Within DFT-r2SCAN, PtAu2In4 (space group No. 2) is found to have a calculated band gap of 0.00 eV.
BaIr2BP (space group I4mm) was studied in DFT-HSE06, where its calculated band gap equals 0.00 eV.
La6MnSn2S14 (space group No. 143) was studied in DFT-HSE06, where its calculated band gap equals 2.70 eV.
CaYIrO6 (space group No. 163) was studied in DFT-HSE06, where its calculated band gap equals 0.27 eV.
Within DFT-HSE06, SrAl(PO4)2 (space group No. 164) is found to have a calculated band gap of 0.00 eV.
AgSbCl6 (space group No. 12) was studied in DFT-HSE06, where its calculated band gap equals 2.02 eV.
Within DFT-HSE06, Ba2CaV2O8 (space group R-3m) is found to have a calculated band gap of 5.39 eV.
YCu4Au3O12 (space group Im-3) was studied in DFT-HSE06, where its calculated band gap equals 1.95 eV.